{"compound": "Cr1 Mo5", "space_group": "Cmmm, orthorhombic", "method": "DFT (r2SCAN)", "imaginary part of the interband dielectric function at 3 eV": 26, "imaginary part of the interband dielectric function at 5 eV": 18}
{"compound": "Pd6 Sn1 Te1", "space_group": "P4/mmm, tetragonal", "method": "DFT (r2SCAN)", "average QTAIM atomic volume of Pd [Å³]": 16.1, "average QTAIM atomic volume of Sn [Å³]": 15.4, "average QTAIM atomic volume of Te [Å³]": 19.6}